Computed values

* rhombohedral LaAlO3, (N_O–Si_Al) defect complex, q = +4, point group C1: HSE06 at r²SCAN's lattice mean distance from Si to 3 O neighbours (for the defect's Si) 1.600 Å, mean distance from N to 2 O neighbours (for the defect's N) 1.431 Å
* hexagonal La2O3 [P-3m1], (Si_La–V_O) defect complex, charge state +1, 4-coordinated O site, C1 but close to Cs symmetry: RPBE at r²SCAN's lattice mean distance from Si to 3 O neighbours (for the defect's Si) 1.740 Å